## MnRh5Ir2 (space group #139)
DFT-r2SCAN results
wavelength (dip in reflectance): 450 nm
reflectance (dip in reflectance): 71 %

## PdPt2Sn6 (space group #164)
DFT-r2SCAN results
wavelength (dip in reflectance): 400 nm
reflectance (dip in reflectance): 53 %

## Mg8PdBi2 (space group #12)
DFT-r2SCAN results
wavelength (dip in reflectance): 630 nm
reflectance (dip in reflectance): 55 %

## NbNi2Ir (space group P4/mmm)
DFT-r2SCAN results
wavelength (dip in reflectance): 480 nm
reflectance (dip in reflectance): 60 %

## CaLaRu2Si2 (space group P4mm)
DFT-r2SCAN results
wavelength (dip in reflectance): 400 nm
reflectance (dip in reflectance): 35 %

## Ag2HgSnSe2S2 (space group #42)
r2SCAN+rVV10 results
wavelength (dip in reflectance): 440 nm
reflectance (dip in reflectance): 23 %

## SrPdAgSb2 (space group #119)
r2SCAN+rVV10 results
wavelength (dip in reflectance): 510 nm
reflectance (dip in reflectance): 40 %

## Nb12IrPt3 (space group #47)
DFT-r2SCAN results
wavelength (dip in reflectance): 580 nm
reflectance (dip in reflectance): 64 %

## Hf6CN (space group #163)
DFT-r2SCAN results
wavelength (dip in reflectance): 630 nm
reflectance (dip in reflectance): 48 %

## RaGa2 (space group #191)
DFT-r2SCAN results
wavelength (dip in reflectance): 630 nm
reflectance (dip in reflectance): 33 %

## CaMgPt2Ge2 (space group #164)
DFT-r2SCAN results
wavelength (dip in reflectance): 440 nm
reflectance (dip in reflectance): 36 %

## VCoCuAl (space group #216)
DFT-r2SCAN results
wavelength (dip in reflectance): 630 nm
reflectance (dip in reflectance): 46 %